formula & symmetry & functional & remark & result \\
\hline
orthorhombic EuPaIr$_2$ & Pmmn & r2SCAN & - & Eu-5d N(E$_F$) per eV per Eu atom 0.50; Eu-4f N(E$_F$) per eV per Eu atom 0.92; Pa-6d N(E$_F$) per eV per Pa atom 0.56; Pa-5f N(E$_F$) per eV per Pa atom 0.65; Ir-5d N(E$_F$) per eV per Ir atom 0.14 \\
hexagonal KCoH$_3$ & P6$_3$/mmc & r2SCAN & - & total magnetic moment per atom 0.00 μB per atom \\
tetragonal EuZnCl$_4$ & I4$_1$/a & r2SCAN+rVV10 & - & electron effective mass m* 0.48 m_0 \\
Li3Mg2MoO6 & C2/m & HSE06 & - & maximum absolute local magnetic moment on Mo (atomic-sphere integration) 0.52 μB \\
In2Au2CuMgY3 & Amm2, No. 38 & r2SCAN & - & interband imaginary permittivity ε″ at 3 eV 12; interband imaginary permittivity ε″ at 5 eV 6.7 \\
orthorhombic Zr$_3$AgO & Cmcm & r2SCAN & metallic, and in good metals electrons carry most of the heat & K/μ 2.25; v$_l$ 5.51 km/s; transverse sound velocity 2.91 km/s; mean acoustic wave velocity 3.26 km/s; Debye characteristic temperature 373 K; amorphous limit of the lattice thermal conductivity 0.93 W/(m·K) \\
BaPt4As6 & C2/c & r2SCAN & - & average Bader charge of Ba 1.38 e; average Bader charge of Pt -0.47 e; average Bader charge of As 0.09 e \\
trigonal SrMg$_2$CoH$_8$ & P-3m1 & r2SCAN & - & ⟨V$_{Bader}$⟩(Sr) 18.8 Å3; ⟨V$_{Bader}$⟩(Mg) 5.4 Å3; ⟨V$_{Bader}$⟩(Co) 11.4 Å3; ⟨V$_{Bader}$⟩(H) 9.0 Å3 \\